| compound | space group | theory | average volume per atom [Å3/atom] |
|---|---|---|---|
| WRuGe2 | Fm-3m | PBEsol | 14.3 |
| Mn2Co3Si | Cmmm | SevenNet-l3i5 (machine-learned potential) | 11.3 |
| WSi3C4 | Cm | PET-OMAD-S (machine-learned potential) | 11.0 |
| BaYAs | I4/mmm | r²SCAN | 31.3 |
| Pd4Au3Al | I4/mmm | r²SCAN | 15.7 |
| Ba2CaTeO6 | Fm-3m | r²SCAN | 14.9 |
| Ti6Al2PN | C2/m | HSE06 | 15.0 |
| Pb4O2SBr2 | C2/m | r²SCAN+rVV10 | 25.2 |